| compound | space group | method | R at λ = 450 nm [%] | R at λ = 550 nm [%] | R at λ = 633 nm [%] | R at λ = 650 nm [%] |
|---|---|---|---|---|---|---|
| Nb$_{2}$Co$_{2}$Pt | P4/mbm | r²SCAN | 57 | 54 | 56 | 56 |
| Hf$_{5}$RuZn$_{4}$ | P4/mmm | r²SCAN | 53 | 56 | 58 | 58 |
| Zr$_{3}$Ni$_{2}$AuAl$_{3}$ | P$\bar{6}$2m | r²SCAN | 54 | 57 | 54 | 55 |
| TiW4Cr | C2/m | r²SCAN | 55 | 57 | 57 | 58 |
| TaRh$_{6}$In$_{5}$ | Cmmm | r²SCAN | 52 | 53 | 50 | 50 |
| Ag$_{4}$Se$_{2}$S | C2/m | r²SCAN | 34 | 35 | 31 | 30 |
| PdCu$_{4}$Zn$_{15}$ | P4/mmm | r²SCAN | 71 | 74 | 76 | 76 |
| Cu5AuGa2 | I4/mmm | r²SCAN | 59 | 70 | 69 | 69 |